Calculated properties

NaMgCrF6 (P-31c) | r2SCAN+U | average volume per atom: 12.4 Å³/atom
Lu2Co2Al (Immm) | r2SCAN | Lu 5d PDOS at E_F (states/eV/Lu atom): 0.60 | Lu 4f PDOS at E_F (states/eV/Lu atom): 0.004 | Co 3d PDOS at E_F (states/eV/Co atom): 0.76 | Al 3p PDOS at E_F (states/eV/Al atom): 0.54
ordered Cs0.625K0.375Cl (R-3m) | r2SCAN + SOC | spin splitting ΔE_VB: 0.00 meV | valence-band linear Rashba/Dresselhaus spin-splitting coefficient: 0.00 eV Å | spin splitting Δ_CB: 0.00 meV | conduction band spin splitting parameter α_c: 0.00 eV Å
Na3MgIr2O6 (C2/m) | HSE06 | maximum magnitude of the atomic-sphere moment μ(Ir): 0.30 Bohr magnetons
Rb4La3AcSe8 (R-3m) | r2SCAN+rVV10 | electron occupation of the 5f subshell per actinium atom: 0.5 | VBM-referenced center of mass of the occupied Ac 5f partial DOS: -1.91 eV | electron occupation of the 4p subshell per selenium atom: 4.9 | VBM-referenced center of mass of the occupied Se 4p partial DOS: -0.98 eV
BaZn12 (I4/mmm) | r2SCAN | hyperbolic bandwidth: 0.00 eV | average interband ε₂ between 800 and 2500 nm: 61
Cu3Ag7 (Cm) | r2SCAN | Cu–Cu nearest-neighbor distance: 2.51 Å | shortest Cu–Ag distance: 2.63 Å | Ag–Ag nearest-neighbor distance: 2.83 Å
LaCuOTe (P4/nmm) | r2SCAN | principal EFG component V_zz at the Te site: 3.24 ×10²¹ V/m² | Te quadrupolar asymmetry parameter η_Q: 0.00
NiPdTe2 (P-1) | r2SCAN | Ni 3d PDOS at E_F (states/eV/Ni atom): 0.52 | Pd 4d PDOS at E_F (states/eV/Pd atom): 0.30 | Te 5s PDOS at E_F (states/eV/Te atom): 0.027 | Te 5p PDOS at E_F (states/eV/Te atom): 0.45
Ir3Cu (C2/m) | r2SCAN | ε_2^inter(3 eV): 18 | ε_2^inter(5 eV): 6.9
RbLu(SeO4)2 (C2/m) | HSE06 | computed band gap E_g: 6.04 eV
C8H8CuN14O4 (P2_1/c) | r2SCAN+rVV10 | effective hole mass parallel to b: 23 mₑ